crystal	symmetry	system	theory	remark	result
monoclinic ZrO$_2$	-	La$_{\mathrm{Zr}}$–V$_{\mathrm{O}}$, charge -2, spin 1/2, on the O site with 3 Zr at a mean 2.09 Å, about C1 symmetry, nucleus: Zr with 6 O at 2.05 to 2.35 Å, 3.31 Å from the atom with the most spin	DD-PBE0 on HSE06 geometries	hardly checked against measurements for such a metal; much of the isotropic part may be the PAW potential's error; the isotropic part is numerically unsure by about 3 MHz; the orbital term is left out, and may be large; the isotropic part lacks core polarization	isotropic ⁹¹Zr hyperfine coupling a 7.04 MHz
wurtzite GaN	P63mc	Cd on Ga's site next to interstitial Be, charge +1, C1 but nearly Cs symmetry, atom: the defect's Be, with 3 N and 5 Ga as neighbours	r2SCAN	-	on-site force constant (stiffest axis, with all other atoms held) 23.5 eV/Å²; on-site force constant (middle axis, with all other atoms held) 16.6 eV/Å²; on-site force constant (softest axis, with all other atoms held) 8.47 eV/Å²
a-In–Ga–Zn–O with cation ratio In:Ga:Zn = 1:1:2	-	In atom (bonded to 5 O; 2.82 Å from the defect) at two interstitial H from a split H2 (charge 0; as one H on metal and a hydroxyl; the metals nearest to either H are Zn at 1.6 Å, Zn at 2.5 Å, In at 2.6 Å, In at 2.6 Å and In at 2.8 Å)	r2SCAN	not checked against measurements; a learned potential made the glass; with the core hole its sign may differ	initial-state In 1s binding-energy shift (relative to its element's mean in the defect-free film) -0.17 eV; initial-state In 1s binding-energy shift (relative to the same atom without the defect) 0.05 eV
Si(CH$_3$)$_3$(N(C(CH$_3$)(NCH$_3$))(CH$_3$))* → Si(CH$_3$)$_2$(N(C(CH$_3$)(NCH$_3$))(CH$_3$))* + CH$_3$* on the (0001) surface of cobalt	-	-	r²SCAN+rVV10//rev-vdW-DF2	not checked against measurements	reaction energy (each species adsorbed separately) -0.79 eV
beta-Si$_3$N$_4$	-	Mg$_{\mathrm{Si}}$–Ti$_{\mathrm{Si}}$, in its lowest form at each charge	DD-r²SCAN	not checked against measurements	transition level above valence band (-1/-2) 1.92 eV; pressure coefficient of the transition level's height above the valence band (-1/-2) 1 meV/GPa; pressure coefficient of the transition level's depth below the conduction band (-1/-2) 14 meV/GPa
amorphous In-Ga-Zn oxide (In:Ga:Zn = 5:1:6)	-	H on metal at an O vacancy holding two H (charge +2)	r2SCAN	such values missed their lab check, which had only other elements; a learned potential made the glass; some sites include a lasting rearrangement of the glass	size of the quadrupole coupling C_Q of ²H (mean over 7 sites) 0.062 MHz; size of the quadrupole coupling C_Q of ²H (lowest of 7 sites) 0.040 MHz; size of the quadrupole coupling C_Q of ²H (highest of 7 sites) 0.085 MHz; scatter (1σ) of the size of the quadrupole coupling C_Q of ²H (over 7 sites) 0.014 MHz
bare, unpassivated (001) surface of the C54 polymorph of TiSi$_2$	-	surface Si atom (bonded to 2 Si and 4 Ti, and to S of the adsorbate; 0.1 Å below the adsorbate-free surface's top heavy atom) beside adsorbed atomic S, coverage 0.64 per nm²	PBEsol ΔSCF on r²SCAN+rVV10 geometries	its lab check passed, but had no case like this; the thin slab distorts; the surface is metastable, as it has a lower form	core-level Si 2p3/2 binding energy (from the Fermi level, calibrated to one measured line) 99.78 eV; core-level Si 2p3/2 binding-energy shift (relative to the substrate's own line) 0.62 eV
hafnon (HfSiO$_4$)	-	Rh$_{\mathrm{Si}}$ defect, with the pure elements as reservoirs	HSE06	a hybrid suits this metal reservoir poorly; not checked against measurements	formation energy with Fermi level at valence band top (charge -3) 22.95 eV; formation energy with Fermi level at valence band top (charge -4) 28.79 eV
Mo substituting for Ni at the (101) twin boundary in MnP-type NiSi	-	one solute atom per 1.01 nm²	RPBE	not checked against measurements; the fracture surfaces are metastable	Rice-Wang change in the work of separation per solute atom (negative if embrittling) (solute at its most stable site on either fracture surface) -1.14 eV
bare Mo(110) surface	-	band of the umbrella of CH3 bonded to N (2 modes per cell) at the reacting site before the step NMe2* → NMe* + CH3* (earlier: NMe2 is adsorbed alone), 1.1 nm² cell	rev-vdW-DF2	not checked against measurements	infrared intensity (per cell, field normal to the surface) 1.0 km/mol
Si-N cleavage reaction in the SiN_x wet etch by aqueous H$_3$PO$_4$ (model cluster Si(NH$_2$)$_2$(OH)-NHSiH$_3$)	-	4 further explicit waters, etchant at 1 mol/L, associative path	ωB97M-V/SMD//B3LYP-D4	this method missed its lab check; in ωB97M-V/SMD it lies below a neighboring minimum, so is no barrier from that side	Gibbs energy of the fourth transition state relative to the separated reactants (H transfer, 25 °C) -39.8 kJ/mol
amorphous InGaZnO4 of low density (5.53 g/cm³)	-	O atom (bonded to 1 In and 3 Zn; 3.91 Å from the defect) at an O vacancy holding one H (charge -1; as H on metal; the missing O was bonded to 1 Ga and 2 Zn; nearest metals Zn at 1.2 Å, Zn at 1.8 Å, Ga at 1.9 Å, Zn at 3.3 Å and Ga at 3.8 Å)	HSE06 on r²SCAN geometries	such values missed their lab check; a learned potential made the glass; it may ionize in a larger cell; metals trap two of the electrons, and in HSE06 such forms are almost never as stable as charge +1	quadrupole coupling C_Q of ¹⁷O 1.84 MHz